First-principles data

triclinic C28H24N6 [P-1] / r2SCAN+rVV10 / shortest C–H bond length 1.08 Å / shortest C–N bond length 1.32 Å / distance between nearest carbon atoms 1.39 Å